{"formula": "binding of HPO₄²⁻ to [Ba(H₂O)₉]²⁺ yielding [Ba(HPO₄)(H₂O)₈] + H₂O in aqueous solution", "case": "ligand, in any protonation state: phosphate", "xc": "r²SCAN-D4/SMD//B3LYP-D4 with no outer waters", "remark": "the same calculation in ωB97M-V/SMD missed its lab check; the method's mean absolute error on like measurements is 8.8 log units", "log10 of the binding constant at 25 °C": 7.9}
{"formula": "Zr", "sg": "No. 194", "case": "shear displacement of 1/3[1-100] across the (0001) slip plane, 2% in-plane biaxial tension (strain)", "xc": "LDA on r²SCAN geometries", "remark": "not checked against measurements", "unstable stacking fault energy (relaxed only along the normal) [mJ/m²]": 243, "fault energy after the whole slip (relaxed only along the normal) [mJ/m²]": 200}
{"formula": "clean (001) surface of C54-type TiSi₂", "case": "reaction [C2H3O2]* + Ru(tmm)(CO)3 → [C2H3O2]Ru(tmm)(CO)2* + CO (Ru(tmm)(CO)3 = tricarbonyl(trimethylenemethane)ruthenium) at a full inhibitor layer of acetic acid (bound by AcOH → C2H3O2* + H*; 3.2 per nm²), less one molecule per cell,, cell footprint 1.57 nm²", "xc": "optB88-vdW//r²SCAN+rVV10", "remark": "not checked against measurements; the slab has a lower form", "reaction energy (from the separated reactants to the adsorbed products) [eV]": 0.32, "reaction energy (from the separated reactants to the separated products) [eV]": 0.26}
{"formula": "RuCpEt(CO)2 adsorbed on Ru(0001), with a full layer of H in fcc hollows", "case": "molecular adsorption, coverage 0.99 nm⁻²", "xc": "vdW-DF2", "remark": "not checked against measurements", "adsorption energy (negative if bound) [eV]": -0.58}
{"formula": "In-Zn-O in the amorphous phase (In:Zn at. ratio 1:2)", "case": "O atom (bonded to 1 In and 3 Zn; 3.48 Å from the defect) at interstitial H (charge -1; as a hydroxyl; nearest metals Zn at 2.5 Å, Zn at 2.5 Å, In at 2.5 Å, Zn at 2.6 Å and Zn at 2.8 Å)", "xc": "r2SCAN", "remark": "not checked against measurements; a learned potential made the glass; metals trap two of the electrons, and in HSE06 such forms are almost never as stable as charge +1; without the cell's charged background, about 0.2 eV higher per unit of positive charge; with the core hole its sign may differ", "initial-state O 1s binding-energy shift (relative to its element's mean in the defect-free film) [eV]": -0.01, "initial-state O 1s binding-energy shift (relative to the same atom without the defect) [eV]": 0.14}
{"formula": "CH₃CH₂CH* → CH₃CH₂C* + H* on the Mo/N-terminated β-Mo₂N(001) surface", "xc": "optB88-vdW//rev-vdW-DF2", "remark": "not checked against measurements", "reaction energy (each species adsorbed separately) [eV]": -0.55}
{"formula": "thermal atomic layer deposition of MoSi₂ from MoCl₄ followed by Si₃H₈ on the Si-terminated (112) surface of tetragonal MoSi₂", "case": "doses: 10 Pa for 2 s then 100 Pa for 10 s, with 5 s purges", "xc": "a mean-field microkinetic model on r²SCAN+rVV10//rev-vdW-DF2 (worse than guessing on published processes)", "remark": "this model missed its lab check; some by-products' volatility is assumed; saturation is unsure, as dense layers rebuild the surface; a dose's limit may be the assumed depth at some temperatures", "lowest temperature of the ALD window (scanned from 50 to 400 °C) [°C]": 350, "highest temperature of the ALD window (scanned from 50 to 400 °C) [°C]": 400}
{"formula": "amorphous In-Ga-Zn oxide (In:Ga:Zn = 5:1:6)", "case": "O atom (neighbours Ga at 1.91 Å (which has 5 O), Zn at 1.94 Å (4 O), In at 2.08 Å (5 O)), defect-free, quenched sample 2, 1 eV broadening, energy scale calibrated to ZnO's measured peak", "xc": "r²SCAN with half a core hole", "remark": "such values missed their lab check; a learned potential made the glass", "onset of the O K-edge absorption (where the cross-section reaches 0.25 Mb) [eV]": 531.02, "centroid of the O K-edge absorption (over 528 to 548 eV) [eV]": 538.77, "peak energy of the O K-edge absorption (1st of 3 peaks) [eV]": 534.3, "peak energy of the O K-edge absorption (2nd of 3 peaks) [eV]": 538.7, "peak energy of the O K-edge absorption (3rd of 3 peaks) [eV]": 545.8}
{"formula": "the reaction ZnCl2* → ZnCl* + Cl* on Rh(111)", "xc": "rev-vdW-DF2", "remark": "this method puts whole depositions too far uphill", "reaction energy (each species adsorbed separately) [eV]": -0.35}
{"formula": "C", "sg": "Fd-3m", "case": "As on C's site next to a vacancy of C, in its lowest form at each charge", "xc": "HSE06", "change in formation energy at a hydrostatic volume change of -1.5% (charge +1, Fermi level at the valence band top) [meV]": 231, "change in formation energy at a hydrostatic volume change of +1.5% (charge +1, Fermi level at the valence band top) [meV]": -231, "change in formation energy at -2% biaxial strain in the (001) plane in the most favourable orientation (charge +1, Fermi level at the valence band top) [meV]": 650, "change in formation energy at +2% biaxial strain in the (001) plane in the most favourable orientation (charge +1, Fermi level at the valence band top) [meV]": -322, "change in formation energy at -1% strain under uniaxial stress along [110] in the most favourable orientation (charge +1, Fermi level at the valence band top) [meV]": 30, "change in formation energy at +1% strain under uniaxial stress along [110] in the most favourable orientation (charge +1, Fermi level at the valence band top) [meV]": -227}
{"formula": "amorphous HfO₂ with 6.7 OH/nm²", "case": "reaction BuSH → SBu* + H* (by S-H scission; BuSH = butanethiol), cell footprint 1.19 nm²", "xc": "HSE06-D3(BJ)//r²SCAN+rVV10", "remark": "r2SCAN+rVV10 missed its lab check on barriers; one patch of a glass that a learned potential made", "activation barrier (from the adsorbed state) [eV]": 0.31, "transition-state energy (relative to the separated reactants) [eV]": -0.96}
{"formula": "In-Ga-O in the amorphous phase (In:Ga at. ratio 1:1)", "case": "O atom (neighbours Ga at 1.84 Å (which has 4 O), Ga at 1.92 Å (4 O), In at 2.09 Å (5 O); 2.4 Å from the defect) at an O vacancy (charge +2; the missing O was bonded to 2 In and 1 Ga; nearest metals In at 2.2 Å, In at 2.2 Å, Ga at 2.3 Å, Ga at 3.5 Å and Ga at 3.5 Å)", "xc": "LAK with a full core hole on r²SCAN geometries", "remark": "such values missed their lab check; a learned potential made the glass", "shift of the onset of the O K-edge absorption (relative to the same atom without the defect) [eV]": -0.22, "shift of the centroid of the O K-edge absorption (relative to the same atom without the defect) [eV]": -0.21}
{"formula": "bare MgO(100)", "case": "surface Mg atom (bonded to 5 O; 2.2 Å below the adsorbate-free surface's top heavy atom) beside the adsorbed product of the step SiMe3(NMe2) → SiMe3* + NMe2*, coverage 0.71 per nm²", "xc": "r²SCAN ΔSCF on r²SCAN+rVV10 geometries", "remark": "its lab check passed, but had no case like this; the product may have lower forms", "core-level Mg 2p3/2 binding-energy shift (relative to the substrate's own line) [eV]": 0.44, "initial-state part of the Mg 2p3/2 shift (relative to the substrate's own line) [eV]": 0.46, "final-state (screening) part of the Mg 2p3/2 shift (relative to the substrate's own line) [eV]": -0.02}
{"formula": "NiAl", "sg": "Pm-3m", "case": "step along [011] on the Al-ended (100) surface, unreconstructed, one layer high", "xc": "r²SCAN+rVV10 on rescaled PBEsol geometries", "remark": "not checked against measurements; fitted to a few narrow terraces", "step-step repulsion coefficient A (in an energy per length of A/w² for terraces of width w) [meV Å]": 379}
{"formula": "adsorbed NH on bare Mo(110)", "case": "molecular adsorption, coverage 0.89 nm⁻²", "xc": "vdW-DF2", "remark": "the same calculation in r2SCAN+rVV10 missed its lab check", "adsorption energy (negative if bound) [eV]": -5.40}
{"formula": "amorphous SiO₂ with 4.1 OH groups/nm²", "case": "Cl atom (in Cl2Si; bonded to Si; one of 2 alike) of the adsorbed product of the step O-H* + O-SiCl3* → (O)2SiCl2* + HCl (earlier: SiCl4 binds at O-H and loses Cl as HCl), 0.69 nm⁻² coverage", "xc": "r²SCAN ΔSCF on r²SCAN+rVV10 geometries", "remark": "its lab check passed, but had no case like this; one small patch, and a learned potential made the glass; the surface is metastable, as it has a lower form; the product may have lower forms", "core-level Cl 2p3/2 binding energy (from the vacuum level of the adsorbate-free surface, calibrated to one measured line) [eV]": 206.16}
{"formula": "gas-phase reaction InMe2(NMe2) → InHMe2 + MeN=CH2", "xc": "transition-state theory on ωB97M-V//PBE0-D3(BJ)", "remark": "not checked against measurements", "log10 of the high-pressure rate constant in s⁻¹ (200 °C)": -2.6, "log10 of the high-pressure rate constant in s⁻¹ (300 °C)": 0.3, "log10 of the high-pressure rate constant in s⁻¹ (400 °C)": 2.3}
{"formula": "orthorhombic Hf₀.₅Zr₀.₅O₂(100)/amorphous SiO₂ stack", "case": "O atom (bonded to 1 H at 0.97 Å, 2 Hf at 2.21 to 2.26 Å and 1 Zr at 2.39 Å; bonded to the added H; 3.2 Å into the orthorhombic Hf0.5Zr0.5O2 from the interface) at interstitial H (charge +1; 4.0 Å into the orthorhombic Hf0.5Zr0.5O2 from the interface) in a stack", "xc": "HSE06", "remark": "one small model of the interface; the alloy is an ordered stand-in", "intrinsic-atomic-orbital (IAO) charge of O (ground state) [e]": -0.74}
{"formula": "V_O+2H near the interface of a-SiO₂ on a-InGaZnO₄ (model 2)", "case": "distance from interface 2 into the amorphous SiO₂: 1.8 Å", "xc": "TASK", "remark": "one site in one model; shallow levels aren't counted; the passivant doesn't stay bonded at the defect; its depth differs with its charge", "stable charge with the Fermi level at the VBM of amorphous InGaZnO4 [e]": 4, "stable charge with the Fermi level at the CBM of amorphous InGaZnO4 [e]": 0.00}
{"formula": "Si(111):H (1 H per top Si)", "case": "etch step (*Si)SiH2F + HF(g) + H2O(g) → *SiH + H2O(g) + SiH2F2(g) (HF breaking the last Si-Si back bond, with H2O as the proton's relay), computational cell spanning 1.15 nm² in the surface plane", "xc": "transition-state theory on r²SCAN+rVV10", "remark": "this method missed its lab check on barriers", "log10 of the rate constant of crossing the barrier in s⁻¹ (from the adsorbed state, 25 °C)": -6.3, "log10 of the rate constant of crossing the barrier in s⁻¹ (from the adsorbed state, 250 °C)": 0.5, "log10 of the rate constant of crossing the barrier in s⁻¹ (from the adsorbed state, 600 °C)": 4.0}
{"formula": "β-Si3N4(0001) with 6.0 OH and 6.0 NH per nm²", "case": "ethanol adsorbed, 1.50 nm² cell", "xc": "r²SCAN+rVV10", "remark": "the slab has a lower form", "change in the cell's dipole moment on adsorption (positive if its positive end points outward) [e Å]": 0.59, "zero-point correction to the adsorption energy [eV]": 0.06, "harmonic entropy of adsorption (250 °C, 1 bar) [J/(mol K)]": -161}
{"formula": "low-density a-InGaZnO₄ (ρ = 4.75 g/cm³)", "case": "In atom (neighbours O at 2.12, 2.15, 2.17, 2.25 and 2.43 Å; H at 1.91 Å; nearest metal Zn at 3.01 Å; 1.91 Å from the defect) at an O vacancy holding two H (charge 0; as two H on metals; the missing O was bonded to 2 In and 1 Ga; nearest metals Ga at 1.7 Å, In at 2.0 Å, In at 2.4 Å, Ga at 3.3 Å and Zn at 3.8 Å)", "xc": "LAK ΔSCF on r²SCAN geometries", "remark": "not checked against measurements; a learned potential made the glass", "core-level In 3d binding-energy shift (relative to its element's mean in the defect-free film) [eV]": -0.12}
{"formula": "the aqueous cleavage of the Ge-Ge bond of GeH(OH)2-GeH3 (a cluster model of germanium) by HF", "case": "3 further explicit waters, etchant at 1 mol/L, associative path", "xc": "ωB97M-V/SMD//B3LYP-D4", "remark": "this method missed its lab check; ωB97M-V's barriers for Ge and SiGe are far above those from measured etch rates", "Gibbs energy barrier at 25 °C (largest rise from the reactants or any minimum reached first) [kJ/mol]": 141.5, "log10 of the Eyring rate per bond in s⁻¹ (25 °C, 1 mol/L of etchant)": -12.0, "log10 of the second-order Eyring rate constant per bond in L mol⁻¹ s⁻¹ (25 °C, dilute limit)": -12.0}
{"formula": "chlorinated α-Al₂O₃(0001) (terminal Cl: 5.1 nm⁻², bridging OH: 5.1 nm⁻²)", "case": "etch step *AlCl + *OH + HF(g) + HF(g) → *AlCl-F + HF(g) + H2O(g) (HF turning OH into H2O, with a second HF as the proton's relay), computational cell spanning 1.37 nm² in the surface plane", "xc": "HSE06-D3(BJ)//r²SCAN+rVV10", "remark": "not checked against measurements", "co-adsorption energy of both molecules before reaction (negative if bound) [eV]": -0.83, "reaction energy (from the separated reactants to the separated products) [eV]": -0.03}
{"formula": "In-Zn-O in the amorphous phase (In:Zn at. ratio 1:3)", "case": "In atom (bonded to 5 O at 2.07 to 2.20 Å), undefected host, quenched structure no. 1", "xc": "HSE06 on r²SCAN geometries", "remark": "such values missed their lab check, which had only other elements; a learned potential made the glass", "quadrupole coupling C_Q of ¹¹⁵In [MHz]": 187}
{"formula": "CH₃CHCH₂ adsorbate on the Al/Rh-terminated RhAl(110) facet", "xc": "r²SCAN+rVV10//rev-vdW-DF2", "remark": "the same calculation in rev-vdW-DF2 missed its lab check", "adsorption energy (negative if bound) [eV]": -1.19, "formation energy (against CH4(g) and H2(g)) [eV]": 1.97}
{"formula": "the reaction cyclo[CH2CH2CH2CH2CH]* → cyclo[CH2CH2CH2CHCH]* + H* on Co/Si-terminated CoSi(100)", "xc": "harmonic transition-state theory on r²SCAN+rVV10//rev-vdW-DF2", "remark": "the same calculation in rev-vdW-DF2 missed its lab check on barriers; the slab's lower magnetic state isn't used", "log10 of the forward rate constant in s⁻¹ (200 °C)": 7.9, "log10 of the forward rate constant in s⁻¹ (300 °C)": 8.9, "log10 of the forward rate constant in s⁻¹ (400 °C)": 9.5, "log10 of the backward rate constant in s⁻¹ (300 °C, per site at unit coverages)": 7.9}
{"formula": "H₂PO₄⁻-promoted hydrolytic scission of the Si–N bond of the Si3N4 model cluster Si(OH)₃-NHSiH₃ in water", "case": "3 added explicit waters, c(etchant) = 1 mol/L, along the associative path", "xc": "ωB97M-V/SMD//B3LYP-D4", "remark": "this method missed its lab check; ωB97M-V's Si-N barriers are far below those from measured etch rates", "gas-phase electronic part of the Gibbs energy barrier at 25 °C [kJ/mol]": -47.6, "continuum solvation part of the Gibbs energy barrier at 25 °C [kJ/mol]": 37.0, "zero-point part of the Gibbs energy barrier at 25 °C [kJ/mol]": 10.1, "thermal enthalpy part of the Gibbs energy barrier at 25 °C [kJ/mol]": -1.9, "entropic (-TΔS) part of the Gibbs energy barrier at 25 °C [kJ/mol]": 57.7}
{"formula": "cyclo[CH₂CH₂CH₂CHCH]* → cyclo[CH₂CH₂CHCHCH]* + H* on CsCl-type RuSi(110) with mixed Ru/Si termination", "xc": "optB88-vdW//rev-vdW-DF2", "remark": "the same calculation in rev-vdW-DF2 missed its lab check", "activation barrier from the adsorbed reactant [eV]": 1.05, "energy of the transition state relative to the gas-phase reactant [eV]": 0.03}
{"formula": "the gas-phase ion-pair formation e⁻ + SiF2(NEt2) → SiF(NEt2)⁺ + F⁻ + e⁻", "xc": "CCSD(T)//ωB97X-D3(BJ)", "remark": "not checked against measurements", "thermochemical threshold energy at 0 K [eV]": 9.77}
{"formula": "oxygen vacancy in amorphous mixed In–Zn oxide, metal ratio In:Zn = 2:1", "case": "168-atom supercell, sample 8", "xc": "DD-PBE0", "remark": "a learned potential made the glass; not checked against measurements", "transition level below conduction band (+2/0, between each charge's most stable site) [eV]": -0.45}
{"formula": "SiH₂N(CH₃)₂* dissociation to SiHN(CH₃)₂* + H* over Si-terminated TiSi(210) (lattice constants b < c < a)", "xc": "rev-vdW-DF2", "remark": "not checked against measurements", "reaction energy (each species adsorbed separately) [eV]": 0.09}